Q: What does r²SCAN give for an In atom (neighbours O at 2.06, 2.07, 2.12, 2.20 and 2.21 Å; nearest metal Ga at 2.92 Å; 2.49 Å from the defect) at an O vacancy holding two H (charge +1; as two H on metals; the missing O was bonded to 2 In and 1 Ga; nearest metals Ga at 1.7 Å, In at 2.0 Å, In at 2.4 Å, Ga at 3.3 Å and Zn at 3.9 Å) in amorphous InGaZnO4 of low density (4.75 g/cm³) (remark: a learned potential made the glass; the structure isn't a minimum in HSE06; this form is never the stable one in HSE06)?
A: The s-projected atomic spin population (PAW sphere) is -0.005 electrons, the p contribution to the atom's net spin in its projector augmented-wave (PAW) sphere is -0.002 electrons and the nd↑ − nd↓ in the atom's PAW sphere is 0.004 electrons.